Formula & Case & Theory & Remark & Average defect-induced change in the initial-state O 1s binding energy of the same atoms [eV] \\
\hline
low-density a-InGaZnO₄ model with ρ = 5.53 g·cm⁻³ & 10 O atoms (those within 4 Å of the defect) at interstitial H (charge -1; as H on metal; nearest metals Zn at 1.6 Å, Zn at 1.7 Å, Zn at 2.9 Å, Zn at 3.1 Å and In at 3.3 Å) & r²SCAN & not checked against measurements; a learned potential made the glass; usually not the lowest form at this charge; without the cell's charged background, about 0.2 eV higher per unit of positive charge & -0.20 \\